{"compound": "W(110), with half a layer of O in threefold hollows (2×1)", "system": "recoil ejection of O from the surface, kick 25° from the outward normal at a random open azimuth to the O atom, which has 3 O-W bonds to the surface and is outermost, 1.13 nm² cell at 0 K, one trajectory after a recoil of 8.207 eV", "method": "r²SCAN molecular dynamics", "highest force resisting the escape of O from the surface [eV/Å]": 5.35, "displacement of O along the outward surface normal at the maximum restoring force [Å]": 0.72, "polar ejection angle θ as the O clears the surface [deg]": 49, "lateral KE of the ejected O as it comes clear [eV]": 0.39, "slab kinetic energy as the O atom clears the surface [eV]": 0.20, "greatest atomic displacement in the substrate at the instant the recoiling O escapes [Å]": 0.15}
{"compound": "monoclinic HfO2", "space_group": "P21/c", "system": "interstitial Fe, net spin 3 μB at charge +1 and 2 μB at charge 0", "method": "HISS", "remark": "one vibration describes it poorly; from an extrapolated curve; such values missed their lab check", "Huang–Rhys factor for lattice relaxation after the charge-state change +1 → 0, evaluated in charge state 0": 45}
{"compound": "decomposition of MoCl4* to MoCl3* + Cl* over silicon-terminated Mo3Si(110) with preadsorbed hydrogen (14.8 atoms/nm²)", "system": "surface cell area 1.35 nm²", "method": "harmonic transition-state theory on rev-vdW-DF2", "remark": "this method missed its lab check on clean surfaces' barriers; the saddle has no imaginary mode on a rigid slab; the layer rearranges into a higher form than its reference, and a lower one may exist; may be too fast, as any rise to the separated fragments isn't counted", "log10 γ (reaction probability per gas-phase collision with the surface, no blocking by the layer, 300 °C)": 0.0}
{"compound": "Ti(N(CH3)2)2Cl2 adsorbed on Al-terminated γ-TiAl(110) precovered with 6.6 H per nm²", "system": "surface cell area 1.37 nm²", "method": "RPBE//rev-vdW-DF2", "remark": "the same calculation in rev-vdW-DF2 missed its lab check on clean surfaces; the layer rearranges into a lower form than its reference", "adsorption energy E_ads (negative = bound) [eV]": -0.65, "change in adsorption energy relative to the clean surface (positive = weaker binding) [eV]": -0.22}
{"compound": "bixbyite-phase In2O3(111) after hydroxylation, with 3.4 OH/nm² in bridging positions", "system": "N atom (in C8H25HfN4; bonded to H, 2 C and Hf; donating an H bond to O) of reacted Hf(NMe2)4 (turned into C8H25HfN4 (with H from the slab, on In and O)), coverage = 0.56/nm2", "method": "r²SCAN ΔSCF on r²SCAN+rVV10 geometries", "remark": "its lab check passed, but had no case like this; other products may be lower", "N 1s core ionization energy (relative to the vacuum level of the surface with no adsorbate, calibrated using one experimental peak) [eV]": 403.49}
{"compound": "indium phosphide (InP)", "space_group": "F-43m", "system": "ordered alloy with cadmium at a site fraction x = 1/8 on the indium sublattice, charge-neutral In7CdP8 cell with F-43m symmetry, under [111] uniaxial tensile stress, remaining stresses zero", "method": "r2SCAN", "volume change at 1% tensile strain [%]": 0.4, "volume change at 2.5% tensile strain [%]": 1.1, "volume change at 5% tensile strain [%]": 2.3, "volume change at 7.5% tensile strain [%]": 3.6, "volume change at 10% tensile strain [%]": 5.2, "volume change at 12.5% tensile strain [%]": 7.0}
{"compound": "reaction AlH3(N(CH3)3)* → AlH3* + N(CH3)3* on Al/Sc-terminated Al3Sc(111) precovered with 3.4 N(CH3)2 per nm²", "system": "surface cell area 1.16 nm²", "method": "RPBE//rev-vdW-DF2", "remark": "the layer rearranges into a higher form than its reference, and a lower one may exist; only an estimate, as no saddle converged", "saddle-point energy with respect to the gaseous reactant [eV]": 1.32, "transition-state energy relative to that on the clean surface, both referenced to the gas phase [eV]": 1.50}
{"compound": "gaseous BH(NH2)", "system": "name: amidohydridoboron", "method": "G0W0@ωB97X-D3(BJ)//ωB97X-D3(BJ)", "remark": "not checked against measurements", "IE of occupied level 1, numbered from the top with degenerate levels merged [eV]": 8.2, "IE of occupied level 2, numbered from the top with degenerate levels merged [eV]": 11.7, "IE of occupied level 3, numbered from the top with degenerate levels merged [eV]": 13.8, "IE of occupied level 4, numbered from the top with degenerate levels merged [eV]": 14.3, "IE of occupied level 5, numbered from the top with degenerate levels merged [eV]": 17.8, "IE of occupied level 6, numbered from the top with degenerate levels merged [eV]": 18.1}
{"compound": "Si0.5Ge0.5(100)-(2×1), with one H on each dimer atom", "system": "etch step (*GeH)(*Si)2SiH + H(g) → (*Si)2SiH2 + *GeH• (H• breaking the Si-Ge dimer bond, from the Si side), at a site with one Si that starts bonded to H at 1.49, Si at 2.35, Si at 2.36 and Ge at 2.46 Å, whose 2.46 Å bond breaks, 1.22 nm² cell", "method": "RPBE//r²SCAN+rVV10", "remark": "not checked against measurements; one random arrangement of the alloy", "product energy relative to the separated reactants [eV]": -1.32}
{"compound": "calcium solute at the Σ3[1-10](112) symmetrical tilt grain boundary in body-centered cubic molybdenum", "system": "segregation site: most compressed Mo, boundary area per solute atom = 0.73 nm²", "method": "r2SCAN", "remark": "this method missed its lab check", "energy of the segregated solute minus that of the solute on a substitutional site in bulk Mo [eV]": 0.13}
{"compound": "Si-terminated ZrSi2(021) with one Si atom in the surface plane replaced by Rh", "system": "b > a > c", "method": "rev-vdW-DF2", "remark": "this method missed its lab check on pure metals", "formation energy of substitutional Rh on the Si site (referenced to the elemental solids) [eV]": 0.60, "E_seg (vs. equivalent site 5.6 Å deep, negative when this site is preferred) [eV]": -0.43}
{"compound": "surface reaction SiH2Cl2* → SiHCl2* + H* over IrSi(011), Si-terminated, axes b < a < c, with a preadsorbed F density of 5.1 per nm²", "system": "surface cell area 1.57 nm²", "method": "harmonic transition-state theory on r²SCAN+rVV10//rev-vdW-DF2", "remark": "the same calculation in rev-vdW-DF2 missed its lab check on clean surfaces' barriers", "log10 of the backward rate constant in site⁻¹ s⁻¹ at 300 °C and unit coverages": -1.5}
{"compound": "α-cristobalite SiO2(101) surface with 4.9 single silanol groups per nm²", "system": "band of the antisymmetric C-H stretch of CH3 bonded to N (the lower in wavenumber of 2 such; 5 modes per cell) at the reacting site after the step Hf-O-H* + Zr(NMe2)4 → Hf-O-Zr(NMe2)3* + HNMe2 (earlier: HfCl4 binds at O-H and loses Cl as HCl, then H2O replaces the grafted group's Cl with OH, releasing HCl (three times)), cell area 1.6 nm²", "method": "r²SCAN+rVV10", "remark": "such values missed their lab check in r2SCAN+rVV10; the product may have lower forms", "minimum harmonic wavenumber among the band's modes [cm^-1]": 2968, "ω_harm (highest mode of the band) [cm^-1]": 2987}
{"compound": "a Si dangling bond (backed by two Si and one O) with added Cl near the interface of HfO2/SiO2 on Si(001)", "system": "0.5 Å into the Si from interface 4, the lower (001) face of Si against SiO2", "method": "HISS", "remark": "one site in one model; shallow levels aren't counted; a lower structure may be missing", "stable defect charge state q from VBM to CBM of Si [e]": 0.00}
{"compound": "N dangling bond (backed by two Ga and one Al) with Se in place of the N near the interface of Al2O3 on Al0.25Ga0.75N(0001)", "system": "interface 2 (Al2O3 on N-polar Al0.25Ga0.75N(000-1)), 1.3 Å into the Al0.25Ga0.75N", "method": "HSE06", "remark": "one site in one model; shallow levels aren't counted", "charge state stable throughout the band gap of Al0.25Ga0.75N [e]": 0.00}
{"compound": "O dangling bond (backed by one Si) with F in place of the O near the interface of SiO2 on Si(110)", "system": "depth in a-SiO2 = 5.8 Å, relative to interface 1", "method": "HISS", "remark": "one site in one model; not checked against measurements", "passivation energy relative to molecular F2 and O2, E_F at Si mid-gap, negative when exothermic [eV]": -3.07}